L10 PtHg, r2SCAN-optimized geometry / r²SCAN with spin–orbit coupling + Boltzmann transport with a constant mean free path (remark: not checked against measurements) / three-axis average of the transverse orbital MR at a field-mean free path product of 100 T nm: 0.30 % / three-axis average of the transverse orbital MR at a field-mean free path product of 1000 T nm: 14 % / three-axis-averaged longitudinal orbital magnetoresistance at Bλ = 100 T·nm: 0.061 % / three-axis-averaged longitudinal orbital magnetoresistance at Bλ = 1000 T·nm: 1.5 %
Ca2Au2Pb [P4/mbm], r2SCAN structure / PBEsol + Boltzmann transport with a constant mean free path (remark: not checked against measurements) / three-axis average of the transverse orbital MR at a field-mean free path product of 100 T nm: 2.6 % / three-axis average of the transverse orbital MR at a field-mean free path product of 1000 T nm: 37 % / three-axis-averaged longitudinal orbital magnetoresistance at Bλ = 100 T·nm: 0.74 % / three-axis-averaged longitudinal orbital magnetoresistance at Bλ = 1000 T·nm: 8.6 %
cubic LiIrAl2 [#225], r2SCAN-optimized geometry / r²SCAN + Boltzmann transport with a constant mean free path (remark: not checked against measurements) / three-axis average of the transverse orbital MR at a field-mean free path product of 100 T nm: 0.41 % / three-axis average of the transverse orbital MR at a field-mean free path product of 1000 T nm: 16 % / three-axis-averaged longitudinal orbital magnetoresistance at Bλ = 100 T·nm: 0.28 % / three-axis-averaged longitudinal orbital magnetoresistance at Bλ = 1000 T·nm: 11 %
ScPtSi [Pnma], r2SCAN structure, axes b < a < c / r²SCAN + Boltzmann transport with a constant mean free path (remark: not checked against measurements) / three-axis average of the transverse orbital MR at a field-mean free path product of 100 T nm: 1.8 % / three-axis average of the transverse orbital MR at a field-mean free path product of 1000 T nm: 39 % / three-axis-averaged longitudinal orbital magnetoresistance at Bλ = 100 T·nm: 1.1 % / three-axis-averaged longitudinal orbital magnetoresistance at Bλ = 1000 T·nm: 20 %
orthorhombic YWC2 [#62], r2SCAN-optimized geometry with lattice parameters b < a < c / PBEsol + Boltzmann transport with a constant mean free path (remark: not checked against measurements) / three-axis average of the transverse orbital MR at a field-mean free path product of 100 T nm: 2.3 % / three-axis average of the transverse orbital MR at a field-mean free path product of 1000 T nm: 62 % / three-axis-averaged longitudinal orbital magnetoresistance at Bλ = 100 T·nm: 0.93 % / three-axis-averaged longitudinal orbital magnetoresistance at Bλ = 1000 T·nm: 20 %
CrB-type HfAl [#63], r2SCAN-relaxed structure, a < c < b / PBEsol + Boltzmann transport with a constant mean free path (remark: not checked against measurements) / three-axis average of the transverse orbital MR at a field-mean free path product of 100 T nm: 1.2 % / three-axis average of the transverse orbital MR at a field-mean free path product of 1000 T nm: 31 % / three-axis-averaged longitudinal orbital magnetoresistance at Bλ = 100 T·nm: 0.55 % / three-axis-averaged longitudinal orbital magnetoresistance at Bλ = 1000 T·nm: 11 %
perovskite Ti3AlC, r2SCAN-optimized geometry / HSE06 + Boltzmann transport with a constant mean free path (remark: not checked against measurements; the lattice has imaginary phonons at 295 K in one or more functionals) / three-axis average of the transverse orbital MR at a field-mean free path product of 100 T nm: 0.23 % / three-axis average of the transverse orbital MR at a field-mean free path product of 1000 T nm: 14 % / three-axis-averaged longitudinal orbital magnetoresistance at Bλ = 100 T·nm: 0.031 % / three-axis-averaged longitudinal orbital magnetoresistance at Bλ = 1000 T·nm: 1.2 %
orthorhombic HfGa [#57], crystal structure from r²SCAN, lattice constants ordered c < b < a / r²SCAN with spin–orbit coupling + Boltzmann transport with a constant mean free path (remark: not checked against measurements) / three-axis average of the transverse orbital MR at a field-mean free path product of 100 T nm: 2.8 % / three-axis average of the transverse orbital MR at a field-mean free path product of 1000 T nm: 66 % / three-axis-averaged longitudinal orbital magnetoresistance at Bλ = 100 T·nm: 0.97 % / three-axis-averaged longitudinal orbital magnetoresistance at Bλ = 1000 T·nm: 14 %
ZrPd2 [I4/mmm], r2SCAN structure / HSE06 + Boltzmann transport with a constant mean free path (remark: not checked against measurements; the lattice has imaginary phonons at 295 K in one or more functionals) / three-axis average of the transverse orbital MR at a field-mean free path product of 100 T nm: 1.1 % / three-axis average of the transverse orbital MR at a field-mean free path product of 1000 T nm: 35 % / three-axis-averaged longitudinal orbital magnetoresistance at Bλ = 100 T·nm: 0.41 % / three-axis-averaged longitudinal orbital magnetoresistance at Bλ = 1000 T·nm: 17 %
hexagonal LiAuSn [#194], r2SCAN-optimized geometry / PBEsol + Boltzmann transport with a constant mean free path (remark: not checked against measurements) / three-axis average of the transverse orbital MR at a field-mean free path product of 100 T nm: 2.3 % / three-axis average of the transverse orbital MR at a field-mean free path product of 1000 T nm: 51 % / three-axis-averaged longitudinal orbital magnetoresistance at Bλ = 100 T·nm: 1.0 % / three-axis-averaged longitudinal orbital magnetoresistance at Bλ = 1000 T·nm: 16 %
cubic NaPt3O4 [#223], r2SCAN-optimized geometry / PBEsol + Boltzmann transport with a constant mean free path (remark: not checked against measurements) / three-axis average of the transverse orbital MR at a field-mean free path product of 100 T nm: 1.6 % / three-axis average of the transverse orbital MR at a field-mean free path product of 1000 T nm: 36 % / three-axis-averaged longitudinal orbital magnetoresistance at Bλ = 100 T·nm: 0.22 % / three-axis-averaged longitudinal orbital magnetoresistance at Bλ = 1000 T·nm: 2.6 %
PdBi [P21/c], r2SCAN structure, axes a < c < b / PBEsol + Boltzmann transport with a constant mean free path (remark: not checked against measurements) / three-axis average of the transverse orbital MR at a field-mean free path product of 100 T nm: 3.6 % / three-axis average of the transverse orbital MR at a field-mean free path product of 1000 T nm: 63 % / three-axis-averaged longitudinal orbital magnetoresistance at Bλ = 100 T·nm: 1.9 % / three-axis-averaged longitudinal orbital magnetoresistance at Bλ = 1000 T·nm: 32 %
YCoAl2 [Cmcm], r2SCAN structure, axes a < c < b / LAK + Boltzmann transport with a constant mean free path (remark: not checked against measurements) / three-axis average of the transverse orbital MR at a field-mean free path product of 100 T nm: 1.5 % / three-axis average of the transverse orbital MR at a field-mean free path product of 1000 T nm: 33 % / three-axis-averaged longitudinal orbital magnetoresistance at Bλ = 100 T·nm: 0.43 % / three-axis-averaged longitudinal orbital magnetoresistance at Bλ = 1000 T·nm: 12 %
rhombohedral Ba2N [#166], r2SCAN-optimized geometry / LAK + Boltzmann transport with a constant mean free path (remark: not checked against measurements; without dispersion, so weakly bound layers or chains may lie too far apart) / three-axis average of the transverse orbital MR at a field-mean free path product of 100 T nm: 0.56 % / three-axis average of the transverse orbital MR at a field-mean free path product of 1000 T nm: 28 % / three-axis-averaged longitudinal orbital magnetoresistance at Bλ = 100 T·nm: 0.41 % / three-axis-averaged longitudinal orbital magnetoresistance at Bλ = 1000 T·nm: 21 %
Pt2Sn3 [P63/mmc], r2SCAN structure / PBEsol + Boltzmann transport with a constant mean free path (remark: not checked against measurements) / three-axis average of the transverse orbital MR at a field-mean free path product of 100 T nm: 1.6 % / three-axis average of the transverse orbital MR at a field-mean free path product of 1000 T nm: 43 % / three-axis-averaged longitudinal orbital magnetoresistance at Bλ = 100 T·nm: 0.66 % / three-axis-averaged longitudinal orbital magnetoresistance at Bλ = 1000 T·nm: 9.4 %
orthorhombic ScRhSi2 [#62], r2SCAN-optimized geometry with lattice parameters b < a < c / HSE06 + Boltzmann transport with a constant mean free path (remark: not checked against measurements) / three-axis average of the transverse orbital MR at a field-mean free path product of 100 T nm: 3.1 % / three-axis average of the transverse orbital MR at a field-mean free path product of 1000 T nm: 82 % / three-axis-averaged longitudinal orbital magnetoresistance at Bλ = 100 T·nm: 1.3 % / three-axis-averaged longitudinal orbital magnetoresistance at Bλ = 1000 T·nm: 23 %
hexagonal LaPt2B [#180], r2SCAN-optimized geometry / HSE06 + Boltzmann transport with a constant mean free path (remark: not checked against measurements) / three-axis average of the transverse orbital MR at a field-mean free path product of 100 T nm: 1.5 % / three-axis average of the transverse orbital MR at a field-mean free path product of 1000 T nm: 50 % / three-axis-averaged longitudinal orbital magnetoresistance at Bλ = 100 T·nm: 0.40 % / three-axis-averaged longitudinal orbital magnetoresistance at Bλ = 1000 T·nm: 8.9 %
tetragonal TiAl2 [#141], r2SCAN-optimized geometry / PBEsol + Boltzmann transport with a constant mean free path (remark: not checked against measurements) / three-axis average of the transverse orbital MR at a field-mean free path product of 100 T nm: 2.2 % / three-axis average of the transverse orbital MR at a field-mean free path product of 1000 T nm: 54 % / three-axis-averaged longitudinal orbital magnetoresistance at Bλ = 100 T·nm: 1.0 % / three-axis-averaged longitudinal orbital magnetoresistance at Bλ = 1000 T·nm: 26 %
cubic MgCuSn [#216], r2SCAN-optimized geometry / PBEsol + Boltzmann transport with a constant mean free path (remark: not checked against measurements) / three-axis average of the transverse orbital MR at a field-mean free path product of 100 T nm: 0.88 % / three-axis average of the transverse orbital MR at a field-mean free path product of 1000 T nm: 23 % / three-axis-averaged longitudinal orbital magnetoresistance at Bλ = 100 T·nm: 0.99 % / three-axis-averaged longitudinal orbital magnetoresistance at Bλ = 1000 T·nm: 19 %
hexagonal LuNiP [#194], r2SCAN-optimized geometry / LAK + Boltzmann transport with a constant mean free path (remark: not checked against measurements) / three-axis average of the transverse orbital MR at a field-mean free path product of 100 T nm: 0.39 % / three-axis average of the transverse orbital MR at a field-mean free path product of 1000 T nm: 12 % / three-axis-averaged longitudinal orbital magnetoresistance at Bλ = 100 T·nm: 0.11 % / three-axis-averaged longitudinal orbital magnetoresistance at Bλ = 1000 T·nm: 3.4 %
orthorhombic Pd5In3 [#55], structure optimized with r2SCAN, axes chosen so that b > a > c / LAK + Boltzmann transport with a constant mean free path (remark: not checked against measurements) / three-axis average of the transverse orbital MR at a field-mean free path product of 100 T nm: 5.1 % / three-axis average of the transverse orbital MR at a field-mean free path product of 1000 T nm: 85 % / three-axis-averaged longitudinal orbital magnetoresistance at Bλ = 100 T·nm: 3.8 % / three-axis-averaged longitudinal orbital magnetoresistance at Bλ = 1000 T·nm: 42 %
tetragonal YCuSb2 [#129], r2SCAN-optimized geometry / HSE06 + Boltzmann transport with a constant mean free path (remark: not checked against measurements) / three-axis average of the transverse orbital MR at a field-mean free path product of 100 T nm: 2.1 % / three-axis average of the transverse orbital MR at a field-mean free path product of 1000 T nm: 61 % / three-axis-averaged longitudinal orbital magnetoresistance at Bλ = 100 T·nm: 1.5 % / three-axis-averaged longitudinal orbital magnetoresistance at Bλ = 1000 T·nm: 29 %
TiSi2-type TiGe2, r²SCAN geometry, a < b < c setting / PBEsol + Boltzmann transport with a constant mean free path (remark: not checked against measurements) / three-axis average of the transverse orbital MR at a field-mean free path product of 100 T nm: 0.76 % / three-axis average of the transverse orbital MR at a field-mean free path product of 1000 T nm: 27 % / three-axis-averaged longitudinal orbital magnetoresistance at Bλ = 100 T·nm: 0.34 % / three-axis-averaged longitudinal orbital magnetoresistance at Bλ = 1000 T·nm: 11 %
Chevrel-type CdMo6Se8, r2SCAN-optimized geometry / HSE06 + Boltzmann transport with a constant mean free path (remark: not checked against measurements) / three-axis average of the transverse orbital MR at a field-mean free path product of 100 T nm: 2.5 % / three-axis average of the transverse orbital MR at a field-mean free path product of 1000 T nm: 69 % / three-axis-averaged longitudinal orbital magnetoresistance at Bλ = 100 T·nm: 1.3 % / three-axis-averaged longitudinal orbital magnetoresistance at Bλ = 1000 T·nm: 22 %
La3Pd5Si [Imma], r2SCAN structure, axes a < c < b / r²SCAN with spin–orbit coupling + Boltzmann transport with a constant mean free path (remark: not checked against measurements) / three-axis average of the transverse orbital MR at a field-mean free path product of 100 T nm: 3.3 % / three-axis average of the transverse orbital MR at a field-mean free path product of 1000 T nm: 80 % / three-axis-averaged longitudinal orbital magnetoresistance at Bλ = 100 T·nm: 1.5 % / three-axis-averaged longitudinal orbital magnetoresistance at Bλ = 1000 T·nm: 31 %
A15 Nb3Sb, r2SCAN-optimized geometry / r²SCAN + Boltzmann transport with a constant mean free path (remark: not checked against measurements) / three-axis average of the transverse orbital MR at a field-mean free path product of 100 T nm: 5.5 % / three-axis average of the transverse orbital MR at a field-mean free path product of 1000 T nm: 100 % / three-axis-averaged longitudinal orbital magnetoresistance at Bλ = 100 T·nm: 1.7 % / three-axis-averaged longitudinal orbital magnetoresistance at Bλ = 1000 T·nm: 18 %
tetragonal Mo3B2 [#127], r2SCAN-optimized geometry / LAK + Boltzmann transport with a constant mean free path (remark: not checked against measurements) / three-axis average of the transverse orbital MR at a field-mean free path product of 100 T nm: 1.8 % / three-axis average of the transverse orbital MR at a field-mean free path product of 1000 T nm: 35 % / three-axis-averaged longitudinal orbital magnetoresistance at Bλ = 100 T·nm: 0.77 % / three-axis-averaged longitudinal orbital magnetoresistance at Bλ = 1000 T·nm: 13 %
D024 TiPd3 [P63/mmc], r2SCAN structure / LAK + Boltzmann transport with a constant mean free path (remark: not checked against measurements) / three-axis average of the transverse orbital MR at a field-mean free path product of 100 T nm: 0.65 % / three-axis average of the transverse orbital MR at a field-mean free path product of 1000 T nm: 32 % / three-axis-averaged longitudinal orbital magnetoresistance at Bλ = 100 T·nm: 0.15 % / three-axis-averaged longitudinal orbital magnetoresistance at Bλ = 1000 T·nm: 5.8 %
hexagonal SrIn2 [#194], r2SCAN-optimized geometry / PBEsol + Boltzmann transport with a constant mean free path (remark: not checked against measurements) / three-axis average of the transverse orbital MR at a field-mean free path product of 100 T nm: 4.5 % / three-axis average of the transverse orbital MR at a field-mean free path product of 1000 T nm: 120 % / three-axis-averaged longitudinal orbital magnetoresistance at Bλ = 100 T·nm: 1.2 % / three-axis-averaged longitudinal orbital magnetoresistance at Bλ = 1000 T·nm: 14 %
cubic Cs [#229], r2SCAN-optimized geometry / PBEsol + Boltzmann transport with a constant mean free path (remark: not checked against measurements) / three-axis average of the transverse orbital MR at a field-mean free path product of 100 T nm: 0.041 % / three-axis average of the transverse orbital MR at a field-mean free path product of 1000 T nm: 1.3 % / three-axis-averaged longitudinal orbital magnetoresistance at Bλ = 100 T·nm: 0.039 % / three-axis-averaged longitudinal orbital magnetoresistance at Bλ = 1000 T·nm: 1.2 %
Ni2CuSn [Fm-3m], r2SCAN structure / HSE06 + Boltzmann transport with a constant mean free path (remark: not checked against measurements; the lattice has imaginary phonons at 295 K in one or more functionals) / three-axis average of the transverse orbital MR at a field-mean free path product of 100 T nm: 0.60 % / three-axis average of the transverse orbital MR at a field-mean free path product of 1000 T nm: 16 % / three-axis-averaged longitudinal orbital magnetoresistance at Bλ = 100 T·nm: 0.13 % / three-axis-averaged longitudinal orbital magnetoresistance at Bλ = 1000 T·nm: 4.7 %
rhombohedral GeP3 [#166], r2SCAN-optimized geometry / r²SCAN + Boltzmann transport with a constant mean free path (remark: not checked against measurements) / three-axis average of the transverse orbital MR at a field-mean free path product of 100 T nm: 0.69 % / three-axis average of the transverse orbital MR at a field-mean free path product of 1000 T nm: 24 % / three-axis-averaged longitudinal orbital magnetoresistance at Bλ = 100 T·nm: 0.38 % / three-axis-averaged longitudinal orbital magnetoresistance at Bλ = 1000 T·nm: 15 %